Computed values

## IrO<sub>2</sub> (No. 136), rutile-type structure, in tension along [001], other stresses relaxed
r²SCAN results
remark: run without spin, though a magnetic state lies lower at the highest stress; past the first instability in r2SCAN
transverse strain ε_[100] under an applied tensile strain of 15%: -3.1 %
transverse strain ε_[100] under an applied tensile strain of 17.5%: -3.5 %
transverse strain ε_[100] under an applied tensile strain of 20%: -3.9 %

## O<sub>2</sub>Sn (No. 136), rutile-type structure, in tension along [001], other stresses relaxed
r²SCAN results
ε<sub>trans</sub> (⊥ load, ⊥ [100]) at ε<sub>axial</sub> = +15%: -4.6 %
ε<sub>trans</sub> (⊥ load, ⊥ [100]) at ε<sub>axial</sub> = +17.5%: -5.2 %
ε<sub>trans</sub> (⊥ load, ⊥ [100]) at ε<sub>axial</sub> = +20%: -5.8 %